Simulation summary

At the LAK level, an oxygen vacancy in a stack of (010)-oriented monoclinic HfO2 between two W(110) electrodes (3-fold Hf-coordinated site in m-HfO2, 7.0 Å from the electrode's outermost plane at interface 2, 9.4×10¹³ cm⁻²) (remark: one site in one model; includes a wider rearrangement of the stack; far spins add noise; not checked against measurements) shows a defect formation energy for electrons exchanged with the electrode Fermi level, with respect to O2 molecules of 6.84 eV, a reaction energy for O scavenging from this site by the electrode, interstitial incorporation in its interior (negative = exothermic) of 7.64 eV and a segregation energy of this site's O to the nearer interface (negative = segregation favored) of 2.56 eV. At the GGA-PBEsol level, interstitial H in a stack of amorphous HfO2 between TiN(001) electrodes (1.6 Å from the electrode's outer plane at interface 1, 8.6×10¹³ per cm²) (remark: one site in one model; includes a wider rearrangement of the stack; not checked against measurements) shows a defect formation energy for electrons exchanged with the electrode Fermi level, with respect to H2 molecules of -0.51 eV. At the LAK level, N_O point defect in a-HfO2 sandwiched by Ru(0001) contacts (N = 10.5×10¹³ cm⁻², a-HfO2 site coordinated to 3 Hf, 9.3 Å from the electrode's outermost plane at interface 1) (remark: one site in one model; includes a wider rearrangement of the stack; far spins add noise; not checked against measurements) shows a formation energy at the metal gate Fermi level, chemical potentials from N2 and O2 molecules of 4.33 eV. According to HSE, interstitial H in a stack of amorphous Al2O3 between TiN(001) electrodes with 5.2 more O per nm² (2.5 Å from the electrode's outer plane at interface 1, 8.6×10¹³ per cm²) (remark: one site in one model; not checked against measurements) has a defect formation energy for electrons exchanged with the electrode Fermi level, with respect to H2 molecules of -0.24 eV. According to r²SCAN, interstitial O in a stack of amorphous Ta2O5 between TiN(001) electrodes with 5.2 more O per nm² (1.8 Å from the electrode's outer plane at interface 1, 8.6×10¹³ per cm²) (remark: one site in one model; includes a wider rearrangement of the stack; not checked against measurements) has a defect formation energy for electrons exchanged with the electrode Fermi level, with respect to O2 molecules of -1.50 eV. According to GGA-PBEsol, O on N's site in a stack of monoclinic ZrO2(010) between TiN(001) electrodes with 5.5 more O per nm² (depth in electrode 4.3 Å (from interface 1), coordination 6 Ti, sheet density 9.2×10¹³ cm⁻²) (remark: one site in one model; not checked against measurements) has a formation energy at the metal gate Fermi level, chemical potentials from O2 and N2 molecules of -1.54 eV. According to LAK, V_O in Mo(110)/a-Al2O3/Mo(110) (N = 8.9×10¹³ cm⁻², a-Al2O3 site coordinated to 2 Al, 5.4 Å from the electrode's outermost plane at interface 1) (remark: one site in one model; includes a wider rearrangement of the stack; not checked against measurements) has a defect formation energy for electrons exchanged with the electrode Fermi level, with respect to O2 molecules of 4.94 eV, a reaction energy for O scavenging from this site by the electrode, interstitial incorporation in its interior (negative = exothermic) of 4.26 eV and a segregation energy of this site's O to the nearer interface (negative = segregation favored) of 0.55 eV. According to r²SCAN, interstitial F in a stack of monoclinic HfO2(010) between Pt(111) electrodes (1.9 Å from the electrode's outer plane at interface 1, 9.4×10¹³ per cm²) (remark: one site in one model; not checked against measurements) has a defect formation energy for electrons exchanged with the electrode Fermi level, with respect to F2 molecules of -3.42 eV. According to LAK, the C_O substitution in the Mo(110)/amorphous SiO2/Mo(110) sandwich containing 1.8 extra O per nm² (N = 8.9×10¹³ cm⁻², a-SiO2 site coordinated to 2 Si, 9.0 Å from the electrode's outermost plane at interface 1) (remark: one site in one model; includes a wider rearrangement of the stack; not checked against measurements) has a defect formation energy with EF fixed at the electrode's Fermi level and graphite and O2 molecules as reservoirs of 7.87 eV. At the r²SCAN level, interstitial H in a stack of amorphous HfO2 and amorphous SiO2 between TiN(001) electrodes with 1.7 more O per nm² (1.0 Å from the electrode's outer plane at interface 1 (with the amorphous HfO2), 8.6×10¹³ per cm²) (remark: one site in one model; not checked against measurements) shows a defect formation energy for electrons exchanged with the electrode Fermi level, with respect to H2 molecules of 0.40 eV. According to GGA-PBEsol, V_N in an amorphous-Al2O3 stack between TaN(001) electrodes (depth in electrode 4.4 Å (from interface 1), coordination 6 Ta, sheet density 8.0×10¹³ cm⁻²) (remark: one site in one model; includes a wider rearrangement of the stack; not checked against measurements) has a defect formation energy for electrons exchanged with the electrode Fermi level, with respect to N2 molecules of 1.14 eV. At the r²SCAN level, interstitial O in a stack of orthorhombic Hf0.5Zr0.5O2 between TiN(111) electrodes with 5.6 more O per nm² (N = 6.3×10¹³ cm⁻², 1.5 Å from the electrode's outermost plane at interface 2) (remark: one site in one model; the defect moves or rebonds away from this site; not checked against measurements) shows a defect formation energy for electrons exchanged with the electrode Fermi level, with respect to O2 molecules of -3.83 eV. According to r²SCAN, N_O point defect in a-Al2O3 sandwiched by Ru(0001) contacts (1.4 Å from the outermost atomic plane of the electrode at interface 1, coordinated by 2 Al and 1 Ru, 10.5×10¹³ cm⁻²) (remark: one site in one model; the defect moves or rebonds away from this site; not checked against measurements) has a formation energy at the metal gate Fermi level, chemical potentials from N2 and O2 molecules of 2.48 eV. According to GGA-PBEsol, H_i in an a-SiO2 stack between TaN(001) electrodes with 4.0 O/nm² in excess (N = 8.0×10¹³ cm⁻², 1.6 Å from the electrode's outermost plane at interface 1) (remark: one site in one model; not checked against measurements) has a defect formation energy for electrons exchanged with the electrode Fermi level, with respect to H2 molecules of 0.09 eV. According to HSE, interstitial hydrogen in an a-HfO2 stack contacted on both sides by Ti3AlC(001) electrodes (N = 7.2×10¹³ cm⁻², 0.9 Å from the electrode's outermost plane at interface 1) (remark: one site in one model; run without spin; not checked against measurements) has a defect formation energy for electrons exchanged with the electrode Fermi level, with respect to H2 molecules of -0.32 eV. According to GGA-PBEsol, C on O's site in a stack of orthorhombic Hf0.5Zr0.5O2 between W(001) electrodes with 6.0 more O per nm² (at interface 1, in the electrode monolayer next to the oxide, with 1 W–defect and 2 Zr–defect bonds, 7.5×10¹³ cm⁻²) (remark: one site in one model; the defect moves or rebonds away from this site; not checked against measurements) has a defect formation energy with EF fixed at the electrode's Fermi level and graphite and O2 molecules as reservoirs of 3.99 eV.